Computed values

C2HgN2Se2 (P21/c) by rVV10 → volume 21.5 Å³/atom
AlCuAgHf (F$\bar{4}$3m, No. 216) by PBEsol → bulk modulus 141 GPa